Formula & Symmetry & System & Theory & Remark & Result \\
\hline
MgCdZnO3 & Cm & - & DFT-PBEsol & - & a-axis length 17.52 Å; b-axis lattice constant 3.340 Å; unit-cell parameter c 5.432 Å; density 5.226 g cm⁻³; average distance from each atom to its closest neighbor 2.002 Å; lattice angle β of the conventional cell 90.59 deg \\
CuAl2-type NiTa2 & I4/mcm & (101) surface, d_slab = 3.8 Å & DFT-PBE & - & work function Φ 4.23 eV \\
ordered In0.75Ga0.25Te & Pm & two-dimensional structure, 3-layer & PBEsol+D3(BJ) & - & average electron effective mass 0.12 m0 \\
ordered In0.75Ga0.25Se0.5S0.5 & P3m1 & I-on-S substitution (site 1 of 2), x_I = 12.5% & vdW-DF-C09 & doubtful: the moment doesn't fit the electron count, so bands are partly filled on this k-mesh & cell spin magnetic moment 0.666 μB; largest local magnetic moment (spin contribution) 0.090 μB \\
WNbSe3Te & P3m1 & neutral W vacancy, 24-atom supercell & PBE+D3(BJ) & doubtful & DOS near EF (about ±0.4 eV) 0.837 states/eV per atom \\
Ti3YBa2O8 & P4/mmm & neutral O vacancy (site 3 of 3), 28-atom supercell & DFT-PBE & - & mean radial displacement of the defect's first coordination shell (positive outward) 0.219 Å; largest displacement of a host atom 0.241 Å \\
CoRuSi2 & P2_1 & (001) surface, d_slab = 9.1 Å & DFT-PBEsol & - & surface energy per unit area 2.10 J/m2 \\
R8 Si & - & (10-10) surface, 3.4 Å layer with hydrogen surface passivation & DFT-r2SCAN & - & CBM depth below vacuum 2.64 eV \\